First-principles data

- CrNbWN3 (P3m1, No. 156): GGA-PBEsol (remark: not the ground state; doubtful) DOS within ~0.2 eV of EF 0.585 states/eV per atom, G_VRH 196.4 GPa, Hill Young's modulus EH 498.3 GPa, elastic constant C11 651.1 GPa, elastic constant C12 179.6 GPa, elastic constant C13 197.8 GPa
- TiTaCu (P4/nmm, No. 129), at 3 GPa: EAM (force field) mean atomic volume 15.7 Å3/atom
- Ba4Mg4CuAg3 (I4mm, No. 107): r²SCAN mean atomic volume 31.5 Å3/atom
- MgLu2GeO6 (R3, No. 146): r2SCAN+D3(BJ)-ATM (remark: doubtful: it includes the strain energy of another functional's geometry) formation enthalpy -3.11 eV atom⁻¹
- BaHN (I4mm, No. 107): OFR2 mean atomic volume 16.8 Å3/atom
- Y2CuAl (P4/mmm): rSCAN DOS within ~0.2 eV of EF 0.657 states/eV per atom, mean magnitude of the group velocity on the Fermi surface 3.660 10⁵ m/s
- NiAg2Sn2 (P-6m2), on the lattice of NiCu2Sn2: PBEsol+SOC DOS within ~0.2 eV of EF 0.254 states/eV per atom
- Fr2TlInCl6 (Fm-3m, No. 225): HLE16 mean high-frequency relative permittivity 2.617, isotropically averaged refractive index n(λ → ∞) 1.618, birefringence Δn (ne − no) 0.000